Calculated properties

Zr2VGa3 (R-3m) was studied in PBEsol+SOC, where its DOS near EF (about ±0.2 eV) equals 0.863 states/eV per atom, its largest local magnetic moment (spin contribution) equals 0.405 μB and its maximum on-site orbital magnetic moment (absolute value) equals 0.020 μB.
orthorhombic BaCaIrAgN (Imma) (+1% biaxial strain in the (001) plane, other dimensions held) was studied in GGA-PBEsol, where its DOS near EF (about ±0.2 eV) equals 0.412 states/eV per atom, its strain energy equals 3.311 meV atom⁻¹ and its ⟨σ∥⟩ (tension positive) equals 2.379 GPa.
Within r2SCAN+D4, In2Bi2S5 (P-3m1) (on the lattice of In2Bi2Se5) is found to have a DOS near EF (about ±0.2 eV) of 0.235 states/eV per atom.
Within GGA-PBEsol, monoclinic In4HgSeTe2 (P2/m) (at 1 GPa) is found to have a DOS near EF (about ±0.2 eV) of 0.393 states/eV per atom.
PdCuZn2 (Fm-3m) (on the lattice of PdCuAl2) was studied in AM05, where its DOS near EF (about ±0.2 eV) equals 0.310 states/eV per atom and its average Fermi velocity equals 11.14 10⁵ m/s.
Within HSE, rhombohedral Y2GeS (R-3m) is found to have a DOS near EF (about ±0.2 eV) of 0.158 states/eV per atom, an average Fermi velocity of 5.690 10⁵ m/s, a VRH shear modulus G of 46.93 GPa, an aggregate Young's modulus Y (VRH) of 115.8 GPa, an elastic stiffness c11 of 124.9 GPa and an elastic stiffness c12 of 44.49 GPa.
Within HSE, hexagonal CaCu2Al3 (P6/mmm) is found to have a DOS near EF (about ±0.2 eV) of 0.239 states/eV per atom.
Within rMGGAC, MgZrIrCo (F-43m) is found to have a DOS near EF (about ±0.2 eV) of 0.174 states/eV per atom and an average Fermi velocity of 3.239 10⁵ m/s.